The (001) facet of NaO4I in C2/c (11.7 Å film) was studied in GGA-PBEsol, where its E_vac − E_CBM equals 6.21 eV.